Calculated properties

initially bare Si(100), with buckled dimers (p(2×2)), then modified (added Br: 3.4 per nm²), recoil ejection of SiBr from the surface, kick along the outward normal to the group SiBr as a whole, which has 3 Si-Si bonds to the surface and whose Si lies 2.08 Å below the highest atom, 1.18 nm² cell at 0 K, one trajectory after a recoil of 17.28 eV | r2SCAN molecular dynamics | strongest force attracting the SiBr species back towards the surface: 4.52 eV/Å | vertical displacement of SiBr at maximum force: 1.12 Å | polar angle of the SiBr flight direction upon escape from the surface: 4 ° | tangential translational energy of the SiBr fragment as it breaks free of the surface: 0.05 eV | rovibrational kinetic energy of SiBr as it clears the surface: 0.27 eV | kinetic energy Ek of the slab as the SiBr comes free of the surface: 0.47 eV